Within ωB97M-V/SMD//B3LYP-D4 with no outer waters, [Si(C6H6O7)(OH)2(H2O)](aq) (trigonal bipyramidal, singlet, ligand bound by 1 alcohol O and 1 carboxyl O, protonated at carboxyl O ×2; ligand, in any protonation state: citrate) is found to have an intrinsic atomic orbital charge on Si of 1.89 e, an intrinsic atomic orbital charge on the citrate ligand of -1.17 e, a mean intrinsic atomic orbital charge per hydroxide ligand of -0.49 e, an intrinsic atomic orbital charge on the water ligand of 0.25 e and an intrinsic atomic orbital charge on the most positive H of 0.458 e.
aqueous [Si(C4H5O6)(OH)3] (tetrahedral, singlet, ligand bound by 1 alcohol O, protonated at alcohol O and carboxyl O ×2; ligand, in any protonation state: L-tartrate) was studied in ωB97M-V/SMD//B3LYP-D4 with no outer waters, where its intrinsic atomic orbital charge on Si equals 1.95 e, its intrinsic atomic orbital charge on the L-tartrate ligand equals -0.49 e, its mean intrinsic atomic orbital charge per hydroxide ligand equals -0.49 e and its intrinsic atomic orbital charge on the most positive H equals 0.437 e.